Computed values

compound & space group & theory & result \\
\hline
FrSrSb & Pnma, No. 62 & HSE06 & computed E$_g$^dir 1.94 eV \\
BaAs$_2$ & Pc, No. 7 & r2SCAN+rVV10 & computed E$_{gap}$ 0.52 eV \\
MgV$_3$(BO$_3$)$_2$(CO$_3$)$_2$ & P$\bar{1}$, No. 2 & r2SCAN & formation energy from the elements -2.33 eV atom⁻¹ \\
Li$_5$CuF$_6$ & C2/m, No. 12 & HSE06 & total magnetic moment per atom 0.00 μB/atom \\
K$_2$HgSiO$_4$ & I$\bar{4}$, No. 82 & r2SCANh & formation energy from the elements -1.97 eV atom⁻¹ \\
W$_3$Te$_2$Br$_2$ & P$\bar{1}$, No. 2 & r2SCAN+D4 & ρ$_{calc}$ 8.99 g/cm^3; decomposition energy (negative if stable) 115 meV per atom \\
Cs$_3$RbCr$_2$O$_8$ & P$\bar{3}$m1, No. 164 & r2SCAN & ρ$_{calc}$ 4.03 g/cm^3; cohesive energy (E$_{coh}$) 4.47 eV atom⁻¹ \\
SrNi$_2$In$_3$ & P6/mmm, No. 191 & PBE & V/N 21.8 Å³/atom \\